First-principles data

Compound; Case; Theory; Remark; ΔE of dissociation at 0 K [eV]
the gas-phase dissociation dmamp⁺ (rearranged) → CH2NMe2⁺ + Me2CO; parent molecule: 1-dimethylamino-2-methyl-2-propoxyl radical; ωB97M-V//ωB97X-D3(BJ); not checked against measurements; 0.57
OH neutral loss (SiO(OH)₂⁻ → SiO(OH)⁻, gas phase); -; ωB97M-V//ωB97X-D3(BJ); not checked against measurements; 3.30
gas-phase dissociation Ga(allyl)3⁺ → Ga(allyl)2⁺ + allyl; -; ωB97M-V//ωB97X-D3(BJ); not checked against measurements; 0.83
Cl⁻ + HfBr dissociation channel of isolated HfClBr⁻; -; ωB97M-V//ωB97X-D3(BJ); not checked against measurements; 3.02